[HISS] Ti5NiGa4 in P4/mmm, (110) surface, 7.8 Å film: WF = 4.2 eV